HfVNi₂Ge₂ [Pmm2] (1/1 superlattice) was studied in GGA-PBEsol, where its N(E) within ~0.4 eV of E_F equals 0.742 states/eV per atom, its spin polarisation of the electronic states near the Fermi level equals 6.79 % and its largest local spin magnetic moment μ_spin equals 0.221 Bohr magnetons.